Calculated properties

r2SCAN meta-GGA run on SrNbF7 [P21/m], at 300 K finished: median mean free path of heat-carrying phonons = 2.6 nm, median phonon group velocity (heat-carrying modes) = 2.1 km s⁻¹, median lifetime of heat-carrying phonons = 1.4 ps
r2SCAN meta-GGA run on FeCo3 [No. 225], 600 K finished: median mean free path of heat-carrying phonons = 11 nm, median phonon group velocity (heat-carrying modes) = 2.6 km s⁻¹, median lifetime of heat-carrying phonons = 4.0 ps
r2SCAN+rVV10 run on CsTmZnSe3 [Cmcm], at 300 K finished: median mean free path of heat-carrying phonons = 16 nm, median phonon group velocity (heat-carrying modes) = 1.5 km s⁻¹, median lifetime of heat-carrying phonons = 11 ps
r2SCAN meta-GGA run on MgAs2O4 [No. 135], 300 K finished: median mean free path of heat-carrying phonons = 52 nm, median phonon group velocity (heat-carrying modes) = 3.0 km s⁻¹, median lifetime of heat-carrying phonons = 17 ps
r2SCAN+U+rVV10 run on VBr2 [P-3m1], at 300 K finished: median mean free path of heat-carrying phonons = 38 nm, median phonon group velocity (heat-carrying modes) = 2.1 km s⁻¹, median lifetime of heat-carrying phonons = 15 ps
r2SCAN meta-GGA run on LiGdP4O12 [No. 15], 300 K finished: median mean free path of heat-carrying phonons = 33 nm, median phonon group velocity (heat-carrying modes) = 2.9 km s⁻¹, median lifetime of heat-carrying phonons = 9.1 ps
r2SCAN+rVV10 run on Cs2LiRuCl6 [P-3m1], at 300 K finished: median mean free path of heat-carrying phonons = 11 nm, median phonon group velocity (heat-carrying modes) = 1.7 km s⁻¹, median lifetime of heat-carrying phonons = 6.0 ps
r2SCAN meta-GGA run on CuTaO3 [No. 12], 300 K finished: median mean free path of heat-carrying phonons = 47 nm, median phonon group velocity (heat-carrying modes) = 2.2 km s⁻¹, median lifetime of heat-carrying phonons = 21 ps
r2SCAN meta-GGA run on LaCuO3 [No. 57], 600 K finished: median mean free path of heat-carrying phonons = 36 nm, median phonon group velocity (heat-carrying modes) = 2.7 km s⁻¹, median lifetime of heat-carrying phonons = 9.1 ps
r2SCAN+U run on AgNiFeF6 [No. 163], 300 K finished: median mean free path of heat-carrying phonons = 6.8 nm, median phonon group velocity (heat-carrying modes) = 1.8 km s⁻¹, median lifetime of heat-carrying phonons = 3.9 ps
r2SCAN+rVV10 run on RbMgScCl6 [No. 163], 300 K finished: median mean free path of heat-carrying phonons = 4.6 nm, median phonon group velocity (heat-carrying modes) = 2.0 km s⁻¹, median lifetime of heat-carrying phonons = 2.5 ps
r2SCAN meta-GGA run on ordered Hf0.25Zr0.75O2 [No. 2], 300 K finished: median mean free path of heat-carrying phonons = 39 nm, median phonon group velocity (heat-carrying modes) = 3.4 km s⁻¹, median lifetime of heat-carrying phonons = 10 ps